Calculated properties

Within HSE, phosphorus substituting for oxygen (PO) in tetragonal barium indium oxide BaIn2O4 (space group I4_1/amd) (site fraction 1/16) is found to have a calculated HOMO-LUMO gap of 0.973 eV, a net spin magnetisation per cell of 1 μB and a maximum atom-resolved spin moment of 0.323 μB.